Computed values

When HfSi-on-HfSi(210) thermal ALD (Si-terminated surface, b < c < a) with HfBr4 in the first half-cycle and Si2H6 in the second (doses: 10 Pa for 2 s then 100 Pa for 10 s, with 5 s purges) is calculated with a mean-field microkinetic model on rev-vdW-DF2 (worse than guessing on published processes) (remark: this model missed its lab check; some by-products' volatility is assumed; no growth of HfSi; that may be false, as this functional puts deposition too far uphill), the net per-cycle Hf growth at 400 °C is 0.00 atoms/nm² and the net per-cycle Si growth at 400 °C is 0.00 atoms/nm².